Calculated properties

| formula | functional | remark | result |
|---|---|---|---|
| Ti₃Al (10-10) [P6₃/mmc] covered by IrO₂ (110) [P4₂/mnm], coincidence cell 2 | r²SCAN+rVV10 | - | W_sep 6.10 J/m^2; minimum distance across the interface d_min 1.79 Å; contact potential 1.83 eV |
| Ni (111)/LiF (001) stack | r²SCAN+rVV10 | this method failed a lab check: a work of adhesion's change between two substrates | W_sep 0.400 J/m^2; adhesion work (no more than twice the surface energy of the metal) 0.404 J/m^2; angle of contact 147 deg |
| Sr₃V₂O₈ (01-12) [R-3m] covered by ZnS (110) [F-43m] | r²SCAN+rVV10 | - | W_sep 1.07 J/m^2; minimum distance across the interface d_min 2.02 Å; interface dipole 1.90 eV |
| Fe (110)/β-gallia-type Ga₂O₃ (100) stack | r²SCAN+rVV10 | this method failed a lab check: a work of adhesion's change between two substrates | W_sep 1.19 J/m^2; adhesion work (no more than twice the surface energy of the metal) 1.19 J/m^2; angle of contact 125 deg |